tungsten ditelluride, nanosheet
functional: hybrid DFT (HSE06)
E_vac − E_CBM: 3.29 eV

half-Heusler LiCdAs(110) surface, 4.5 Å thin film
functional: DFT (PBEsol)
E_vac − E_CBM: 3.31 eV

zincblende gallium nitride(110) surface in F-43m, 4.8 Å thin film
functional: DFT (PBEsol)
E_vac − E_CBM: 4.34 eV
experiment: GaN (wurtzite, P63mc): electron affinity 4.1 eV (298 K)

HgTeWO6 in P-421m, (100) surface, 8.0 Å film
functional: DFT (PBE)
E_vac − E_CBM: 5.22 eV

R8 silicon(11-20) surface, H-terminated 16.5 Å slab
functional: DFT (PBE)
E_vac − E_CBM: 4.09 eV

potassium chloride(110) surface, 6.6 Å thin film
functional: DFT (r2SCAN)
E_vac − E_CBM: 1.01 eV
experiment: KCl (Fm-3m): electron affinity 0.38 eV (single crystal, additively coloured crystal with K colloids, 300-450 C, assuming metal work function 2.2 eV, electronic conductivity temperature dependence)

B1 yttrium nitride(001) surface, 12.3 Å thin film
functional: PW91
E_vac − E_CBM: 2.98 eV

Ge4STe3, nanosheet
functional: hybrid DFT (HSE06)
E_vac − E_CBM: 3.31 eV

PbSnTe2 in P4/mmm, (110) surface, 9.7 Å film
functional: HSE06@PBE
E_vac − E_CBM: 3.67 eV

gallium(II) sulfide, neutral Ga vacancy defect in a sheet, cell size N_atoms = 36
functional: hybrid DFT (HSE06)
remark: doubtful
E_vac − E_CBM: 6.38 eV

Mo4SeS3Te4, sheet
functional: HSE06@PBE
remark: doubtful
E_vac − E_CBM: 4.18 eV

Ga2SeS, neutral Se vacancy defect in a sheet, cell size N_atoms = 32
functional: DFT (PBEsol)
E_vac − E_CBM: 4.50 eV

baddeleyite-type NbNO(010) surface in P2_1/c, 5.0 Å thin film
functional: HSE06@PBE
E_vac − E_CBM: 1.91 eV

rhombohedral chromium tribromide, nanosheet, 2-layer slab
functional: DFT-LDA
E_vac − E_CBM: 5.03 eV

trigonal CdHgSSe(11-20) surface in P3m1, 8.4 Å thin film
functional: revPBE
E_vac − E_CBM: 4.17 eV

monoclinic BiSbTe3 in P2/m, nanosheet, 1-layer
functional: PBE+D3(BJ)
E_vac − E_CBM: 4.23 eV

cotunnite-type CaH2 in Pnma, (010) surface, 3.5 Å film
functional: DFT (PBE)
E_vac − E_CBM: 1.70 eV

monoclinic Bi3SbSeTe5 in Pm, nanosheet, 2-layer slab
functional: r²SCAN+D4
remark: doubtful
E_vac − E_CBM: 4.30 eV

trigonal GaAlP2(11-20) surface in P3m1, 7.7 Å thin film
functional: HSE06@PBE
E_vac − E_CBM: 3.48 eV

CuPt-ordered In2SbAs(11-20) surface in R3m, 9.1 Å thin film
functional: DFT (PBE)
E_vac − E_CBM: 4.06 eV

tetragonal LaOCl in P4/nmm, (101) surface, 14.2 Å film
functional: HSE06+D3(BJ)-ATM
E_vac − E_CBM: 1.52 eV

BiSbSe3 in R3m, sheet, 2 layers
functional: DFT-LDA
remark: doubtful
E_vac − E_CBM: 5.35 eV

monoclinic Mo2S3Se in Cm, nanosheet, 2-layer slab
functional: rev-vdW-DF2
remark: doubtful
E_vac − E_CBM: 4.12 eV

wurtzite beryllium selenide(11-20) surface, 3.7 Å thin film
functional: HSE03
E_vac − E_CBM: 2.46 eV

SiSn in P63mc, (10-10) surface, 7.3 Å film, hydrogen-capped
functional: DFT (r2SCAN)
E_vac − E_CBM: 3.53 eV

tetragonal BaLaGaO4(100) surface in I4mm, 7.9 Å thin film
functional: optB88-vdW
E_vac − E_CBM: 2.39 eV

BiSbS3 in Cm, sheet, 1 layer
functional: PBE+D3(BJ)
remark: doubtful
E_vac − E_CBM: 4.84 eV

HfSSe in P3m1, sheet, 5 layers
functional: DFT (r2SCAN)
remark: doubtful
E_vac − E_CBM: 5.03 eV

AsSbSTe2, sheet, under +1.5% of biaxial strain in its plane
functional: DFT (PBE)
remark: doubtful
E_vac − E_CBM: 4.97 eV

orthorhombic tridymite (silica) in C222_1, (110) face, 4.4 Å thin film
functional: PBE+D3(BJ)
E_vac − E_CBM: 2.69 eV
experiment: SiO2 (phase not stated): electron affinity 0.9 eV

chalcopyrite-type CuPN2(110) surface, 9.3 Å thin film
functional: hybrid DFT (HSE06)
E_vac − E_CBM: 3.58 eV

trigonal In2PAs(11-20) surface in P3m1, 8.4 Å thin film
functional: r²SCAN+D3(BJ)
E_vac − E_CBM: 3.81 eV